Relaxed structures from a DFT study of these cases:
- an O vacancy with added H near the interface of SiO2 on the polar faces of 4H-SiC
- an O vacancy near the interface of SiO2 on the polar faces of 4H-SiC

They can include metastable forms and reference structures, such as a clean host or a free molecule. Learned potentials proposed many of the starting structures, and made any amorphous part.

A periodic cell (C91H9O62Si120, charge +1), relaxed in r2SCAN:
282
Lattice="11.0972 0 0 -0.4268 11.089 0 -0.8096 0.6209 25.9901" pbc="T T T"
C 4.079 4.637 0.501
C 4.951 1.633 0.634
C 3.188 7.63 0.629
C 7.973 1.046 0.732
C 0.985 5.304 0.722
C 6.173 6.867 0.698
C 8.289 9.034 0.693
C 2.333 10.564 0.748
C 10.866 0.117 0.755
C 1.9 2.385 0.751
C 10.025 3.055 0.777
C 7.046 3.894 0.776
C 9.196 6.07 0.811
C 0.197 8.293 0.797
C 5.32 9.819 0.772
Si 3.643 2.899 1.219
Si 2.769 5.856 1.159
Si 6.608 2.178 1.341
Si 5.752 5.134 1.289
Si 7.867 7.328 1.344
Si 4.893 8.089 1.327
Si 1.91 8.823 1.333
Si 7.047 10.326 1.26
Si 4.048 11.046 1.349
Si 1.474 0.665 1.368
Si 0.618 3.581 1.373
Si 8.75 4.321 1.384
Si -0.212 6.589 1.427
Si 9.996 9.505 1.367
Si 9.646 1.369 1.486
C 2.76 5.847 3.121
C 6.603 2.155 3.233
C 3.63 2.901 3.156
C 5.738 5.116 3.193
C 7.886 7.324 3.231
C 4.888 8.077 3.214
C 1.914 8.81 3.227
C 7.043 10.316 3.187
C 4.044 11.04 3.234
C 1.478 0.672 3.254
C 9.611 1.392 3.325
C 0.628 3.613 3.257
C 8.745 4.36 3.26
C -0.212 6.576 3.285
C 10.009 9.526 3.254
Si 3.193 1.183 3.846
Si 5.317 3.391 3.833
Si 2.35 4.129 3.811
Si 7.447 5.599 3.846
Si 4.457 6.346 3.814
Si 1.506 7.077 3.843
Si 6.6 8.576 3.828
Si 6.179 0.433 3.852
Si 0.219 1.899 3.912
Si 8.307 2.636 3.882
Si 10.455 4.848 3.884
Si 9.591 7.809 3.88
Si 3.615 9.311 3.856
Si 0.628 10.031 3.871
Si 8.735 10.755 3.889
C 5.316 3.385 5.741
C 2.347 4.131 5.732
C 7.447 5.6 5.744
C 4.458 6.348 5.726
C 1.498 7.08 5.747
C 6.594 8.57 5.734
C 6.173 0.422 5.752
C 3.188 1.178 5.757
C 0.205 1.903 5.794
C 8.302 2.636 5.769
C 10.449 4.856 5.77
C 9.59 7.814 5.769
C 3.61 9.31 5.758
C 0.626 10.036 5.773
C 8.729 10.76 5.777
Si 1.485 0.675 6.398
Si 9.583 1.401 6.38
Si 6.589 2.143 6.369
Si 3.616 2.899 6.379
Si 0.644 3.635 6.376
Si 8.733 4.366 6.366
Si 5.733 5.116 6.352
Si 2.766 5.85 6.375
Si -0.211 6.586 6.367
Si 7.869 7.332 6.355
Si 4.887 8.072 6.362
Si 1.91 8.805 6.385
Si 10.015 9.539 6.392
Si 7.018 10.283 6.386
Si 4.039 11.032 6.383
C 5.726 5.119 8.243
C 7.863 7.339 8.238
C 1.478 0.68 8.3
C 9.578 1.399 8.263
C 6.581 2.135 8.261
C 3.612 2.894 8.288
C 0.644 3.636 8.266
C 8.733 4.364 8.251
C 2.758 5.85 8.282
C -0.211 6.593 8.254
C 4.884 8.071 8.266
C 1.904 8.808 8.289
C 10.012 9.546 8.287
C 7.014 10.286 8.288
C 4.032 11.03 8.29
Si 6.993 3.868 8.831
Si 9.163 6.121 8.823
Si 7.873 0.926 8.907
Si 4.88 1.662 8.933
Si 1.909 2.41 8.926
Si 10.039 3.114 8.85
Si 4.032 4.618 8.915
Si 1.053 5.355 8.911
Si 6.162 6.839 8.88
Si 3.185 7.574 8.915
Si 0.194 8.313 8.907
Si 8.298 9.052 8.893
Si 5.304 9.791 8.913
Si 2.329 10.534 8.919
Si -0.664 11.275 8.909
C 10.046 3.102 10.725
C 6.983 3.86 10.687
C 9.161 6.125 10.678
C 7.871 0.928 10.832
C 1.903 2.419 10.848
C 4.032 4.62 10.831
C 1.047 5.352 10.833
C 6.16 6.839 10.783
C 3.181 7.578 10.829
C 0.181 8.313 10.817
C 8.295 9.05 10.797
C 5.299 9.791 10.826
C 2.318 10.539 10.823
C -0.673 11.286 10.821
C 4.874 1.663 10.871
Si 8.726 4.364 11.107
Si 1.466 0.691 11.428
Si 9.575 1.433 11.446
Si 6.598 2.181 11.44
Si 5.765 5.102 11.388
Si -0.262 6.57 11.402
Si 7.877 7.301 11.374
Si 1.889 8.811 11.431
Si 9.997 9.562 11.411
Si 7.014 10.275 11.415
Si 3.598 2.916 11.508
Si 0.599 3.633 11.462
Si 2.76 5.854 11.466
Si 4.891 8.064 11.457
Si 4.017 11.013 11.475
C 8.735 4.347 12.835
C 1.462 0.695 13.316
C 5.809 5.088 13.267
C -0.29 6.547 13.311
C 7.898 7.271 13.275
C 1.865 8.813 13.312
C 9.985 9.589 13.33
C 7.005 10.258 13.311
C 6.611 2.189 13.372
C 0.551 3.638 13.441
C 2.775 5.871 13.381
C 4.903 8.054 13.403
C 4.014 10.996 13.415
C 9.557 1.458 13.5
C 3.576 2.936 13.486
Si 7.619 5.444 13.8
Si 9.584 7.817 13.833
Si 6.17 0.436 13.905
Si 8.328 2.909 13.9
Si 10.179 4.812 13.872
Si 4.553 6.296 13.946
Si 1.416 7.084 13.923
Si 6.64 8.491 13.939
Si 0.612 10.054 13.915
Si 8.664 10.787 13.923
Si 3.169 1.17 13.98
Si 0.206 1.897 13.982
Si 5.346 3.426 13.981
Si 3.555 9.227 14.038
Si 2.241 4.215 14.076
C 8.697 4.432 15.164
H 1.247 7.167 15.369
O 6.258 0.398 15.538
O 9.553 7.985 15.469
O 2.972 1.03 15.618
O 5.557 3.638 15.597
O 4.835 6.164 15.563
O 6.96 8.443 15.592
O 0.642 10.217 15.572
O 1.956 4.506 15.684
O 3.336 8.984 15.653
O 8.373 10.541 15.74
O 0.434 1.646 15.761
H 8.661 4.48 16.25
Si 8.421 8.852 16.195
Si 1.623 0.474 16.296
H -0.178 1.907 16.586
Si 5.218 4.907 16.555
Si 6.947 11.304 16.641
O 8.009 1.602 17.104
Si 2.414 5.166 17.117
O 2.513 6.784 17.083
Si 3.155 8.272 17.12
O 3.881 4.583 17.386
O 6.285 5.285 17.695
O 4.652 8.259 17.722
O 8.837 8.857 17.719
O 6.535 10.232 17.728
O 10.37 1.927 17.933
O 1.243 11.48 17.882
O 2.158 9.114 18.075
Si 8.801 2.201 18.387
O 1.518 4.642 18.352
O 8.659 3.787 18.548
H -0.08 2.21 18.616
Si 5.734 9.07 18.587
O 9.017 6.441 18.724
Si 4.657 2.225 18.9
Si 8.46 7.93 19.004
Si 1.568 10.302 19.005
O 6.85 8.014 19.083
O 2.987 2.585 19.253
Si 5.843 5.095 19.316
Si 8.677 5.08 19.546
O 5.344 3.62 19.578
Si 1.969 3.715 19.65
O 8.365 1.363 19.683
H 4.878 6.128 19.694
O 0.13 10.011 19.681
O 5.031 9.766 19.815
O 0.53 3.031 20.127
O 7.221 5.299 20.176
O 2.6 10.623 20.2
O 4.983 1.293 20.285
O 9.128 8.566 20.304
Si 4.17 10.885 20.605
O 9.79 4.85 20.679
O 2.464 4.666 20.886
Si -0.931 9.674 20.859
Si 8.733 1.137 21.261
Si -0.479 3.603 21.296
O 9.314 10.961 21.332
O 9.577 2.451 21.695
O 1.071 6.688 21.768
O -0.164 9.025 22.116
O 4.624 10.646 22.149
O 7.397 0.945 22.152
Si 1.69 5.244 22.183
O 0.457 4.192 22.487
Si 0.229 7.62 22.787
Si 5.666 11.532 23.023
O 9.982 6.796 23.204
O 2.554 5.504 23.522
O 5.238 1.558 23.794
O 8.844 4.462 24.089
O 1.169 7.889 24.079
O 4.157 3.704 24.228
O 9.761 2.032 24.305
O 5.106 5.998 24.312
O 3.958 8.191 24.27
O 6.695 8.257 24.277
O 2.394 10.113 24.323
O 8.746 10.366 24.331
O 6.213 10.68 24.273
O 0.02 11.262 24.321
O 2.649 1.588 24.358
Si 9.597 5.877 24.472
Si 3.712 5.175 24.608
Si 4.109 2.2 24.728
Si 5.342 7.521 24.818
Si 2.465 8.564 24.771
Si 7.34 9.68 24.825
Si 1.52 11.327 24.891
Si 9.651 11.631 24.88
Si 8.803 3.126 25.038
O 7.446 2.153 25.324
O -0.086 5.66 25.285
O 8.556 6.765 25.352
H 1.007 3.017 25.646
H 6.267 4.503 25.671
H -0.634 8.867 25.692
H 4.481 10.45 25.668

A periodic cell (C91H9O62Si120, charge +1), relaxed in r2SCAN:
282
Lattice="11.0972 0 0 -0.4268 11.089 0 -0.8096 0.6209 25.9901" pbc="T T T"
C 4.068 4.641 0.499
C 3.176 7.63 0.618
C 7.967 1.048 0.738
C 4.938 1.64 0.658
C 0.984 5.306 0.729
C 6.165 6.87 0.701
C 8.281 9.038 0.697
C 10.857 0.121 0.761
C 1.893 2.389 0.761
C 10.021 3.059 0.784
C 7.04 3.897 0.778
C 9.195 6.075 0.804
C 0.19 8.297 0.799
C 5.31 9.824 0.781
C 2.325 10.567 0.756
Si 3.631 2.905 1.238
Si 2.762 5.86 1.172
Si 5.746 5.137 1.296
Si 7.863 7.329 1.348
Si 4.883 8.093 1.331
Si 1.902 8.825 1.34
Si 7.039 10.329 1.274
Si 1.466 0.668 1.381
Si 6.604 2.183 1.354
Si 0.613 3.586 1.387
Si 8.745 4.327 1.387
Si -0.217 6.592 1.433
Si 9.989 9.508 1.376
Si 4.039 11.048 1.368
Si 9.639 1.373 1.497
C 2.756 5.853 3.127
C 6.599 2.161 3.24
C 3.624 2.908 3.166
C 5.732 5.121 3.197
C 7.881 7.328 3.232
C 4.881 8.081 3.217
C 1.91 8.814 3.231
C 7.038 10.321 3.194
C 4.038 11.044 3.246
C 1.472 0.677 3.262
C 9.606 1.398 3.333
C 0.623 3.618 3.265
C 8.74 4.367 3.262
C -0.217 6.581 3.288
C 10.004 9.531 3.259
Si 5.314 3.397 3.847
Si 2.344 4.136 3.825
Si 4.452 6.351 3.826
Si 6.595 8.58 3.838
Si 6.175 0.439 3.865
Si 3.188 1.188 3.86
Si 0.214 1.905 3.924
Si 8.303 2.643 3.894
Si 10.449 4.854 3.894
Si 7.442 5.605 3.856
Si 1.501 7.082 3.853
Si 9.586 7.814 3.89
Si 3.61 9.316 3.868
Si 0.622 10.035 3.882
Si 8.73 10.761 3.902
C 2.344 4.138 5.74
C 4.455 6.356 5.734
C 6.591 8.578 5.741
C 6.171 0.429 5.761
C 3.185 1.185 5.766
C 0.201 1.909 5.801
C 8.298 2.644 5.777
C 5.314 3.393 5.75
C 10.443 4.862 5.776
C 7.443 5.609 5.751
C 1.494 7.086 5.752
C 9.585 7.82 5.776
C 3.608 9.316 5.766
C 0.622 10.041 5.78
C 8.725 10.767 5.785
Si 1.481 0.681 6.41
Si 9.579 1.408 6.395
Si 6.587 2.151 6.385
Si 3.613 2.906 6.392
Si 0.64 3.641 6.388
Si 8.728 4.375 6.38
Si 5.73 5.124 6.367
Si 2.763 5.857 6.387
Si -0.216 6.592 6.378
Si 7.865 7.341 6.37
Si 4.885 8.08 6.377
Si 1.907 8.811 6.396
Si 10.01 9.545 6.407
Si 7.016 10.29 6.403
Si 4.037 11.038 6.397
C 1.476 0.686 8.305
C 9.574 1.407 8.272
C 6.58 2.143 8.273
C 3.611 2.902 8.297
C 0.641 3.644 8.271
C 8.728 4.375 8.262
C 5.725 5.128 8.255
C 2.757 5.859 8.29
C -0.216 6.599 8.259
C 7.86 7.351 8.252
C 4.885 8.081 8.278
C 1.904 8.814 8.291
C 10.007 9.553 8.297
C 7.012 10.297 8.301
C 4.032 11.037 8.299
Si 9.158 6.132 8.84
Si 7.871 0.934 8.93
Si 4.881 1.669 8.948
Si 1.907 2.417 8.934
Si 10.035 3.124 8.863
Si 6.989 3.875 8.851
Si 4.031 4.626 8.926
Si 1.049 5.364 8.919
Si 6.161 6.848 8.9
Si 3.185 7.584 8.925
Si 0.194 8.319 8.914
Si 8.292 9.065 8.921
Si 5.306 9.802 8.934
Si 2.328 10.541 8.928
Si -0.666 11.283 8.923
C 10.043 3.115 10.729
C 6.978 3.867 10.708
C 9.153 6.14 10.694
C 7.872 0.942 10.85
C 1.901 2.427 10.848
C 4.032 4.629 10.84
C 1.044 5.363 10.834
C 6.16 6.849 10.804
C 3.185 7.589 10.837
C 0.185 8.316 10.81
C 8.287 9.069 10.826
C 5.303 9.805 10.847
C 2.321 10.545 10.824
C -0.672 11.294 10.824
C 4.875 1.669 10.885
Si 8.724 4.375 11.122
Si 1.467 0.694 11.432
Si 5.764 5.112 11.407
Si -0.266 6.581 11.412
Si 7.874 7.32 11.409
Si 1.888 8.82 11.434
Si 10.007 9.564 11.421
Si 9.581 1.446 11.471
Si 6.599 2.183 11.472
Si 3.596 2.92 11.508
Si 0.596 3.641 11.465
Si 2.757 5.864 11.463
Si 4.895 8.08 11.476
Si 7.009 10.304 11.472
Si 4.015 11.019 11.495
C 8.727 4.36 12.85
C 1.47 0.698 13.306
C 5.805 5.102 13.298
C -0.297 6.555 13.319
C 7.889 7.295 13.313
C 1.866 8.819 13.317
C 10.007 9.581 13.302
C 6.608 2.198 13.42
C 0.555 3.647 13.426
C 2.773 5.88 13.375
C 4.908 8.077 13.425
C 7.001 10.31 13.381
C 4.007 11.003 13.428
C 9.575 1.474 13.464
C 3.575 2.941 13.48
Si 7.628 5.462 13.824
Si 8.346 2.903 13.91
Si 10.185 4.816 13.872
Si 4.542 6.323 13.935
Si 1.408 7.092 13.909
Si 9.585 7.834 13.875
Si 0.608 10.063 13.917
Si 6.141 0.462 14.016
Si 3.16 1.174 13.986
Si 0.214 1.901 14.009
Si 5.336 3.436 13.984
Si 2.239 4.213 14.037
Si 6.648 8.548 13.993
Si 3.547 9.237 14.04
Si 8.717 10.8 13.967
C 8.711 4.431 15.176
H 1.244 7.168 15.355
O 9.527 7.963 15.512
O 5.929 0.527 15.649
O 2.968 1.074 15.646
O 5.471 3.638 15.632
O 4.769 6.196 15.576
O 6.968 8.586 15.634
O 0.677 10.236 15.586
O 8.725 10.538 15.605
O 0.428 1.69 15.69
O 1.99 4.484 15.665
O 3.32 8.972 15.667
Si 1.53 0.578 16.228
Si 8.472 9.021 16.158
H 8.696 4.474 16.262
Si 5.173 4.95 16.533
H 10.342 1.696 17.031
Si 2.386 5.163 17.075
O 2.386 6.772 17.108
Si 3.057 8.251 17.1
Si 6.112 0.816 17.216
O 7.395 1.792 17.355
O 3.862 4.615 17.433
O 6.268 5.282 17.673
O 8.722 8.958 17.732
O 4.504 8.14 17.796
O 1.719 0.491 17.88
O 9.988 1.466 17.904
O 5.896 10.448 17.928
O 2.07 9.133 18.049
O 1.489 4.575 18.301
Si 8.607 2.121 18.381
O 8.758 3.739 18.494
H 2.401 1.725 18.566
O 8.889 6.454 18.717
Si 5.507 9.043 18.667
Si 4.745 2.071 18.848
O 2.958 2.462 19.006
Si 8.352 7.97 18.952
Si 1.441 10.291 18.965
O 6.741 8.081 19.061
O 5.385 3.444 19.338
Si 5.877 4.995 19.256
Si 8.707 5.028 19.478
Si 1.88 3.704 19.598
O 0 10.012 19.601
O 8.175 1.423 19.775
H 4.853 5.89 19.781
O 4.747 9.445 20.027
O 4.946 1.051 20.066
O 0.575 2.931 20.136
O 7.228 5.093 20.143
O 2.44 10.667 20.2
O 9.026 8.542 20.291
O 9.846 4.814 20.603
Si 4.017 10.723 20.658
O 2.52 4.553 20.823
Si 10.075 9.645 20.817
Si 8.68 1.133 21.282
Si -0.474 3.55 21.26
O 9.24 10.934 21.322
O 9.579 2.422 21.699
O 1.101 6.629 21.697
O -0.172 8.967 22.012
Si 1.721 5.192 22.136
O 7.346 0.95 22.196
O 4.496 10.765 22.189
O 0.491 4.147 22.43
Si 0.254 7.582 22.718
Si 5.629 11.544 23.074
O 10.022 6.754 23.174
O 2.589 5.472 23.458
O 5.243 1.577 23.862
O 1.21 7.877 23.991
O 8.86 4.462 24.092
O 4.146 3.699 24.237
O 9.773 2.04 24.308
O 5.096 5.999 24.308
O 3.965 8.203 24.263
O 6.705 8.238 24.285
O 2.378 10.114 24.321
O 8.714 10.391 24.327
O 6.162 10.625 24.267
O 0.007 11.25 24.327
O 2.641 1.584 24.364
Si 9.62 5.877 24.471
Si 3.707 5.174 24.611
Si 4.088 2.207 24.774
Si 5.34 7.519 24.826
Si 2.463 8.561 24.758
Si 7.329 9.672 24.835
Si 1.507 11.324 24.905
Si 9.641 11.637 24.89
Si 8.811 3.128 25.049
O 7.461 2.141 25.326
O -0.064 5.671 25.284
O 8.582 6.775 25.343
H 1.001 3.022 25.656
H 6.262 4.502 25.674
H -0.642 8.871 25.693
H 4.467 10.458 25.679

A periodic cell (C91H9O62Si120, charge +1), relaxed in r2SCAN:
282
Lattice="11.0972 0 0 -0.4268 11.089 0 -0.8096 0.6209 25.9901" pbc="T T T"
C 4.062 4.643 0.498
C 4.935 1.641 0.649
C 3.171 7.632 0.619
C 7.961 1.049 0.736
C 0.975 5.308 0.725
C 6.159 6.871 0.698
C 8.277 9.038 0.697
C 10.852 0.122 0.756
C 1.887 2.39 0.756
C 10.015 3.059 0.78
C 7.033 3.898 0.776
C 9.188 6.076 0.803
C 0.185 8.298 0.798
C 5.305 9.824 0.778
C 2.32 10.569 0.752
Si 3.627 2.906 1.229
Si 2.755 5.861 1.165
Si 6.597 2.184 1.348
Si 5.739 5.138 1.29
Si 7.856 7.33 1.344
Si 4.878 8.093 1.327
Si 1.897 8.827 1.336
Si 7.034 10.33 1.267
Si 1.46 0.67 1.374
Si 0.606 3.587 1.38
Si 8.739 4.327 1.382
Si -0.224 6.594 1.429
Si 9.984 9.51 1.371
Si 4.034 11.05 1.359
Si 9.634 1.374 1.491
C 2.75 5.853 3.125
C 6.593 2.161 3.237
C 3.619 2.908 3.162
C 5.727 5.121 3.194
C 7.875 7.329 3.231
C 4.876 8.082 3.215
C 1.904 8.815 3.229
C 7.032 10.321 3.191
C 4.033 11.045 3.241
C 1.467 0.678 3.258
C 9.6 1.398 3.329
C 0.617 3.619 3.262
C 8.735 4.367 3.26
C -0.223 6.582 3.286
C 9.998 9.532 3.257
Si 5.308 3.397 3.841
Si 2.339 4.136 3.818
Si 4.447 6.351 3.821
Si 1.495 7.082 3.847
Si 6.59 8.581 3.833
Si 6.169 0.439 3.859
Si 3.183 1.188 3.853
Si 0.208 1.905 3.918
Si 8.297 2.644 3.888
Si 10.443 4.854 3.889
Si 7.437 5.605 3.851
Si 9.58 7.815 3.885
Si 3.604 9.316 3.862
Si 0.617 10.036 3.876
Si 8.724 10.761 3.896
C 5.309 3.393 5.748
C 2.338 4.137 5.736
C 7.438 5.608 5.75
C 4.45 6.355 5.731
C 1.488 7.085 5.749
C 6.586 8.578 5.74
C 6.166 0.429 5.758
C 3.179 1.184 5.762
C 0.196 1.909 5.798
C 8.293 2.644 5.774
C 10.438 4.862 5.773
C 9.58 7.82 5.773
C 3.603 9.315 5.763
C 0.616 10.041 5.777
C 8.719 10.767 5.783
Si 1.476 0.68 6.403
Si 9.574 1.408 6.389
Si 6.582 2.15 6.379
Si 3.608 2.905 6.385
Si 0.634 3.641 6.381
Si 8.723 4.374 6.376
Si 5.725 5.123 6.362
Si 2.757 5.856 6.381
Si -0.222 6.591 6.373
Si 7.86 7.341 6.366
Si 4.88 8.079 6.371
Si 1.902 8.81 6.389
Si 10.004 9.544 6.401
Si 7.011 10.29 6.397
Si 4.032 11.038 6.39
C 1.471 0.685 8.3
C 9.569 1.407 8.27
C 6.576 2.142 8.271
C 3.607 2.901 8.293
C 0.636 3.644 8.267
C 8.723 4.373 8.261
C 5.721 5.126 8.254
C 2.752 5.857 8.286
C -0.221 6.598 8.256
C 7.855 7.35 8.251
C 4.88 8.079 8.275
C 1.898 8.812 8.287
C 10.001 9.551 8.295
C 7.007 10.297 8.298
C 4.028 11.036 8.296
Si 6.985 3.873 8.848
Si 9.153 6.131 8.838
Si 7.867 0.934 8.925
Si 4.876 1.668 8.94
Si 1.901 2.417 8.926
Si 10.031 3.123 8.859
Si 4.026 4.625 8.92
Si 1.044 5.363 8.915
Si 6.157 6.846 8.896
Si 3.18 7.581 8.919
Si 0.188 8.317 8.908
Si 8.286 9.064 8.916
Si 5.302 9.799 8.926
Si 2.323 10.538 8.918
Si -0.673 11.282 8.915
C 10.04 3.114 10.728
C 6.974 3.864 10.709
C 9.148 6.138 10.694
C 1.897 2.427 10.841
C 4.027 4.628 10.836
C 1.04 5.362 10.832
C 6.155 6.846 10.801
C 3.182 7.585 10.833
C 0.179 8.315 10.806
C 8.278 9.068 10.829
C 5.301 9.801 10.842
C 2.316 10.54 10.816
C -0.68 11.292 10.816
C 7.869 0.941 10.853
C 4.872 1.667 10.884
Si 8.722 4.373 11.121
Si 1.459 0.693 11.412
Si 5.759 5.109 11.403
Si -0.271 6.58 11.41
Si 7.867 7.317 11.408
Si 1.883 8.814 11.427
Si 10.001 9.562 11.415
Si 9.581 1.446 11.47
Si 6.595 2.181 11.466
Si 3.59 2.922 11.499
Si 0.594 3.643 11.465
Si 2.752 5.862 11.464
Si 4.89 8.075 11.472
Si 7.002 10.304 11.467
Si 4.011 11.012 11.473
C 8.723 4.355 12.849
C 1.458 0.692 13.28
C 5.802 5.097 13.291
C -0.302 6.554 13.317
C 7.883 7.293 13.313
C 1.861 8.811 13.308
C 9.997 9.58 13.292
C 6.605 2.195 13.441
C 0.555 3.649 13.427
C 2.771 5.878 13.377
C 4.905 8.072 13.423
C 6.991 10.313 13.401
C 3.998 10.994 13.415
C 9.578 1.475 13.469
C 3.569 2.938 13.474
Si 7.624 5.458 13.824
Si 3.131 1.171 13.927
Si 8.354 2.904 13.92
Si 10.183 4.816 13.872
Si 4.54 6.317 13.939
Si 1.403 7.086 13.914
Si 9.58 7.833 13.874
Si 0.602 10.056 13.901
Si 6.125 0.463 13.956
Si 0.224 1.902 14.011
Si 5.327 3.443 13.991
Si 6.642 8.537 14.003
Si 3.534 9.211 14.044
Si 8.723 10.804 13.97
Si 2.236 4.216 14.055
C 8.71 4.433 15.177
H 1.245 7.166 15.361
O 9.522 7.968 15.507
O 3.027 0.985 15.606
O 5.474 3.645 15.631
O 4.794 6.201 15.57
O 6.966 8.595 15.638
O 0.674 10.228 15.552
O 8.72 10.544 15.602
H 4.629 0.593 15.749
O 5.636 0.594 15.738
O 0.505 1.696 15.671
O 2.018 4.47 15.679
O 3.324 8.966 15.676
Si 1.55 0.544 16.245
Si 8.475 9.028 16.164
H 8.692 4.48 16.262
Si 5.194 4.963 16.546
H 10.435 1.804 17.079
Si 2.402 5.128 17.117
O 2.401 6.746 17.103
Si 3.064 8.229 17.124
O 7.42 1.728 17.282
Si 6.063 0.868 17.418
O 3.9 4.621 17.447
O 6.304 5.308 17.662
O 8.736 8.978 17.731
O 4.529 8.123 17.79
O 1.275 11.51 17.84
O 10 1.491 17.884
O 5.901 10.428 17.913
O 2.102 9.11 18.083
Si 8.607 2.126 18.345
O 1.526 4.522 18.331
O 8.722 3.746 18.442
O 8.948 6.465 18.663
Si 5.526 9.019 18.676
Si 8.388 7.967 18.943
Si 4.684 2.128 19.014
O 6.773 8.068 19.048
Si 1.472 10.316 18.963
O 3.12 2.559 19.164
O 5.614 3.397 19.319
Si 5.95 4.983 19.256
Si 8.758 5.04 19.433
Si 1.977 3.625 19.625
O 0.041 10.013 19.625
O 8.167 1.417 19.733
H 4.88 5.816 19.789
O 4.784 9.436 20.035
O 7.3 5.17 20.131
O 5.033 1.042 20.151
O 0.641 2.883 20.174
O 2.485 10.664 20.198
O 9.059 8.535 20.281
O 9.915 4.793 20.522
Si 4.046 10.711 20.68
Si 10.092 9.656 20.814
O 2.504 4.585 20.852
Si 8.676 1.142 21.248
Si -0.434 3.532 21.228
O 9.23 10.939 21.293
O 9.569 2.437 21.659
O 1.086 6.655 21.717
O -0.192 8.992 22.044
Si 1.699 5.206 22.137
O 7.35 0.949 22.177
O 4.517 10.707 22.219
O 0.46 4.167 22.438
Si 0.234 7.598 22.73
Si 5.638 11.542 23.066
O 9.999 6.768 23.177
O 2.556 5.485 23.479
O 5.238 1.583 23.833
O 1.179 7.888 24.017
O 8.837 4.468 24.095
O 4.139 3.706 24.233
O 9.754 2.039 24.299
O 5.086 6.003 24.306
O 3.95 8.202 24.265
O 6.689 8.252 24.28
O 2.374 10.117 24.322
O 8.721 10.38 24.328
O 6.178 10.658 24.286
O 0.004 11.262 24.323
O 2.639 1.588 24.361
Si 9.604 5.88 24.465
Si 3.691 5.18 24.602
Si 4.089 2.211 24.756
Si 5.329 7.523 24.82
Si 2.449 8.563 24.758
Si 7.328 9.676 24.833
Si 1.503 11.329 24.898
Si 9.636 11.639 24.881
Si 8.798 3.13 25.042
O 7.446 2.148 25.327
O -0.082 5.668 25.283
O 8.569 6.781 25.343
H 0.995 3.023 25.651
H 6.254 4.504 25.671
H -0.646 8.872 25.692
H 4.463 10.457 25.675
